First-principles data

rhombohedral AlNiLiI₆ (space group R3)
functional: r²SCAN
ΔEf: -0.74 eV/atom

Co8Pt16BP3 (space group P4/mmm), (001) surface, slab: large
functional: RPBE
RPBE adsorption energy of H₂O: -0.04 eV

cubic Re₂Ti₄O (space group Fd-3m)
functional: r²SCAN
D_calc: 9.74 g/cm^3
energy above the convex hull of competing phases: 118 meV per atom
cohesive energy (E_coh): 6.24 eV/atom
electronic density of states at the Fermi level N(EF): 0.41 per eV per atom

cubic Al₂Ir₄Ta₃Sb₃ (space group P-43m)
functional: r2SCAN+rVV10
magnetic moment per atom: 0.00 μ_B/atom